Calculated properties

Task: estimate the HSE06 hybrid DFT result for GeSiO4 (space group Cmmm) (+1% uniaxial strain along [100]).
Answer: calculated VBM–CBM gap 4.32 eV

Q: What does MACE-MPA-0 (machine-learned potential) give for Al₂O₆Te (space group P4₂/mnm) (remark: without LO-TO splitting)?
A: The maximum zone-center phonon frequency (no LO-TO splitting) is 748 cm-1.

Q: What does LAK give for CN₂NbV₂ (space group Pm)?
A: The density of states N(E) averaged over approximately EF ± 0.2 eV is 0.212 states/eV per atom.

Task: estimate the DFT-LDA result for BaF₆Rb₂Zn (space group P4/mmm).
Answer: calculated VBM–CBM gap 3.71 eV

Task: estimate the DFT (PBEsol) result for BrCl₄Na₅ (space group R3̄m) ((0001)-plane biaxial strain: +1.2%).
Answer: mean atomic volume 23.0 Å3/atom

Q: What does DFT (PBEsol) give for AsGa₅N₂P₂ (space group I4̄m2) (remark: doubtful)?
A: The density of states N(E) averaged over approximately EF ± 0.2 eV is 0.041 states/eV per atom.

Task: estimate the MACE-MPA-0 (machine-learned potential) result for GeN₄Si₂ (space group Pm) ((100)-plane biaxial strain: +1.5%).
Answer: E_strained − E_unstrained 6.063 meV atom⁻¹ and mean biaxial stress (tension positive) 5.649 GPa

Task: estimate the DFT (PBEsol) result for TaNbN (space group P4/nmm) (+1% biaxial strain in the (110) plane).
Answer: density of states N(E) averaged over approximately EF ± 0.2 eV 0.579 states/eV per atom, E_strained − E_unstrained 3.853 meV atom⁻¹ and mean biaxial stress (tension positive) 4.745 GPa

Task: estimate the PET-OMat-S (machine-learned potential) result for FeSi-type RuSi (uniaxial strain ∥ [111]: +3%, transverse dimensions constant).
Answer: lowest Γ-point phonon frequency excluding acoustic modes (imaginary reported as negative) 139.8 cm-1

Q: What does PBE+U give for Pb4Fe6O13 (space group Fmm2)?
A: The ΔHf is -1.56 eV/atom.

Q: What does DFT (PBEsol) give for Cu₂F₅Li (space group Cmcm) (under uniaxial strain of -1.2% in the [001] direction)?
A: The magnetic moment per atom is 0.25 μB/atom.

Q: What does DFT (PBE) give for Co4InPb4 (space group Fmmm)?
A: The length of lattice vector a is 5.458 Å, the b lattice parameter is 9.527 Å and the c-axis lattice parameter is 26.55 Å.